Compound, Space group, Case, measured, Method, Remark, Result
BaSrSn2H12, R-3m, -, -, SevenNet-0 (machine-learned potential), -, elastic constant C44 8.02 GPa; Poisson's ratio (Hill) 0.329; polycrystalline longitudinal sound velocity 3.594 km s⁻¹; S-wave velocity of the polycrystalline material 1.816 km s⁻¹; ΘD (elastic) 259.0 K
Zn2HgSeTe2, P3m1, -, -, PET-OMat-S (machine-learned potential), -, elastic constant C44 16.47 GPa; Poisson's ratio (Hill) 0.310; polycrystalline longitudinal sound velocity 3.245 km s⁻¹; S-wave velocity of the polycrystalline material 1.703 km s⁻¹; ΘD (elastic) 182.6 K
Pd5YSe, P4/mmm, -, -, MACE-MPA-0 (machine-learned potential), -, elastic constant C44 36.04 GPa; Poisson's ratio (Hill) 0.359; polycrystalline longitudinal sound velocity 4.158 km s⁻¹; S-wave velocity of the polycrystalline material 1.951 km s⁻¹; ΘD (elastic) 250.3 K
Sr2CaPBi, P4/mmm, -, -, SOGGA, -, elastic constant C44 18.09 GPa; Poisson's ratio (Hill) 0.213; polycrystalline longitudinal sound velocity 3.978 km s⁻¹; S-wave velocity of the polycrystalline material 2.401 km s⁻¹; ΘD (elastic) 242.4 K
CrFe5Pd2, I4/mmm, -, -, PBEsol, doubtful, elastic constant C44 136.7 GPa; Poisson's ratio (Hill) 0.253; polycrystalline longitudinal sound velocity 5.707 km s⁻¹; S-wave velocity of the polycrystalline material 3.281 km s⁻¹; ΘD (elastic) 476.3 K
Ni3PtY4, I4/mmm, -, -, SevenNet-l3i5 (machine-learned potential), -, elastic constant C44 12.34 GPa; Poisson's ratio (Hill) 0.397; polycrystalline longitudinal sound velocity 3.846 km s⁻¹; S-wave velocity of the polycrystalline material 1.592 km s⁻¹; ΘD (elastic) 196.8 K
MnSrTeO6, P312, -, -, SevenNet-l3i5 (machine-learned potential), -, elastic constant C44 33.57 GPa; Poisson's ratio (Hill) 0.296; polycrystalline longitudinal sound velocity 5.450 km s⁻¹; S-wave velocity of the polycrystalline material 2.935 km s⁻¹; ΘD (elastic) 405.0 K
Cd3Au4Nb2, P-3m1, on the lattice of Zr2Au4Cd3, -, PET-MAD-S 1.6 (machine-learned potential), -, elastic constant C44 24.25 GPa; Poisson's ratio (Hill) 0.362; polycrystalline longitudinal sound velocity 3.167 km s⁻¹; S-wave velocity of the polycrystalline material 1.472 km s⁻¹; ΘD (elastic) 183.6 K
ordered In0.5Al0.5P0.5Sb0.5, P3m1, -, -, SevenNet-0 (machine-learned potential), -, elastic constant C44 14.62 GPa; Poisson's ratio (Hill) 0.339; HV (empirical estimate) 2.739 GPa; polycrystalline longitudinal sound velocity 4.158 km s⁻¹; S-wave velocity of the polycrystalline material 2.055 km s⁻¹; ΘD (elastic) 224.9 K
SnGe2SeTe2, I4/mmm, -, -, PBEsol, -, elastic constant C44 15.46 GPa; Poisson's ratio (Hill) 0.244; polycrystalline longitudinal sound velocity 3.977 km s⁻¹; S-wave velocity of the polycrystalline material 2.313 km s⁻¹; ΘD (elastic) 258.1 K
NiW2, I4/mcm, -, -, PET-OMat-S (machine-learned potential), -, elastic constant C44 125.5 GPa; Poisson's ratio (Hill) 0.318; polycrystalline longitudinal sound velocity 5.072 km s⁻¹; S-wave velocity of the polycrystalline material 2.619 km s⁻¹; ΘD (elastic) 359.6 K
SnCd2La5, I4/mcm, -, -, PET-OMat-S (machine-learned potential), -, elastic constant C44 20.81 GPa; Poisson's ratio (Hill) 0.304; polycrystalline longitudinal sound velocity 3.010 km s⁻¹; S-wave velocity of the polycrystalline material 1.596 km s⁻¹; ΘD (elastic) 166.6 K
TaMoO5, P4/nmm, -, -, MACE-MPA-0 (machine-learned potential), -, elastic constant C44 34.58 GPa; Poisson's ratio (Hill) 0.334; polycrystalline longitudinal sound velocity 4.941 km s⁻¹; S-wave velocity of the polycrystalline material 2.468 km s⁻¹; ΘD (elastic) 335.3 K
rocksalt indium monophosphide, Fm-3m, at 1 GPa, "InP (F-43m) at ambient pressure: Poisson's ratio = 0.36, longitudinal speed of sound = 4.99 km/s, Debye temperature = 422 K (300 K, calorimetric); InP (zincblende, F-43m) at ambient pressure: transverse speed of sound = 3.1 km/s (300 K)", r²SCAN, -, elastic constant C44 34.16 GPa; Poisson's ratio (Hill) 0.294; polycrystalline longitudinal sound velocity 4.982 km s⁻¹; S-wave velocity of the polycrystalline material 2.691 km s⁻¹; ΘD (elastic) 326.7 K
In2CuAgS4, I-42m, -, -, PBEsol, -, elastic constant C44 29.28 GPa; Poisson's ratio (Hill) 0.364; polycrystalline longitudinal sound velocity 4.453 km s⁻¹; S-wave velocity of the polycrystalline material 2.060 km s⁻¹; ΘD (elastic) 245.8 K
AuFe2Zr3, P4/mmm, -, -, PET-OMat-S (machine-learned potential), -, elastic constant C44 33.26 GPa; Poisson's ratio (Hill) 0.370; polycrystalline longitudinal sound velocity 4.422 km s⁻¹; S-wave velocity of the polycrystalline material 2.009 km s⁻¹; ΘD (elastic) 260.3 K